Computed values

1. InGaZnO4 (space group P2/m), nearest-neighbor Ga_Zn–V_Zn pair, ordered cation arrangement, net magnetization 1 μB (q = 0), 0 μB (q = -1): r2SCAN meta-GGA (remark: one charge is never the lowest (negative U); such values missed their lab check) effective phonon energy at charge 0, 0/-1 configuration coordinate 22 meV, ΔE_rel at q = -1, initial geometry q = 0 0.42 eV, electron–phonon coupling strength (Huang–Rhys factor) in charge state -1, from the geometry of charge state 0 8.6, effective phonon energy at charge -1, 0/-1 configuration coordinate 33 meV, emission FWHM at 0 K for electron capture in charge state 0 0.38 eV
2. pristine (0001) facet of hexagonal-phase La2O3, surface O atom (bonded to 3 La, and to Hf of the adsorbate; 0.5 Å above the adsorbate-free surface's top heavy atom) beside intact adsorbed HfCp(NMe2)3, surface coverage 0.83 nm⁻²: HSE06 ΔSCF on r²SCAN+rVV10 geometries (remark: its lab check passed, but had no case like this; the substrate's O line converged slowly; a little less sure, as it converged slowly) O 1s BE shift from the substrate signal 0.77 eV